First-principles data

With HSE06 hybrid DFT, we obtain for Ga2Al5As2Sb5 (space group R3m) (+2.4% uniaxial strain along [0001]) a calculated band gap of 0.92 eV.